Computed values

* BiIn2Au (space group R3m): mTASK density of states within about 0.2 eV of the Fermi level 0.341 states/eV per atom, mean Fermi velocity 9.993 10⁵ m/s
* tetragonal CuSrO2: r2SCAN+rVV10 density of states within about 0.2 eV of the Fermi level 0.174 states/eV per atom, mean Fermi velocity 6.909 10⁵ m/s
* PbSiAs2 (space group I-42d), in the CdSiAs2 lattice: HSE06 density of states within about 0.2 eV of the Fermi level 0.172 states/eV per atom
* chromium ditelluride (CrTe2) (space group Pnnm), (001) biaxial strain, ε = -0.5%: r2SCAN (remark: not the ground state) density of states within about 0.2 eV of the Fermi level 0.557 states/eV per atom, largest spin moment on one atom 3.121 μB, energy relative to the unstrained cell 0.539 meV/atom, mean in-plane stress, positive in tension -0.640 GPa
* Ba2NiP2 (space group I4/mmm): PBEsol (remark: doubtful: the average over energy may be far from the value at the Fermi level itself, and can even change the other way) density of states within about 0.2 eV of the Fermi level 0.857 states/eV per atom
* Al4Pt2WTi (space group Pmm2), (001) biaxial strain, ε = -3%: LDA density of states within about 0.2 eV of the Fermi level 0.531 states/eV per atom
* Ti2W3Ta2 (space group R-3m): HSE06 density of states within about 0.2 eV of the Fermi level 0.909 states/eV per atom
* Sn5Pb4Si (space group Cm): optB88-vdW density of states within about 0.2 eV of the Fermi level 0.188 states/eV per atom